crystal, case, theory, remark, result
initially clean Al(110) surface with O at a coverage of 17.8 × 10¹⁴ cm⁻², "recoil ejection of O from the surface, outermost surface O, 2-fold coordinated to Al, kicked straight out along the normal, lateral cell area 0.90 nm², 0 K", r²SCAN molecular dynamics, not checked against measurements, outward kinetic energy left to the O once it has escaped (estimated after a recoil of 10.77 eV) 0.26 eV; outward kinetic energy left to the O once it has escaped (estimated after a recoil of 12.95 eV) 2.89 eV
"W(110), with half a layer of O in threefold hollows (2×1)", "recoil ejection of O from the surface, kick 25° from the outward normal at a random open azimuth to the O atom, which has 3 O-W bonds to the surface and is outermost, 1.13 nm² cell at 0 K", r²SCAN molecular dynamics, not checked against measurements, outward kinetic energy left to the O once it has escaped (estimated after a recoil of 8.207 eV) 0.19 eV; outward kinetic energy left to the O once it has escaped (estimated after a recoil of 8.779 eV) 0.62 eV; outward kinetic energy left to the O once it has escaped (estimated after a recoil of 11.75 eV) 3.02 eV